Computed values

Ni3Pd2Cl10 (C2/m) by r2SCAN+U → E_f -0.85 eV per atom
KAgTiF7 (No. 4) by r2SCAN+U → E_f -2.88 eV per atom
KTi4As5 (P-6m2) by DFT (r2SCAN) → E_f -0.91 eV per atom
Ba3Cu2Ge7S18 (No. 1) by HSEsol → E_f -0.83 eV per atom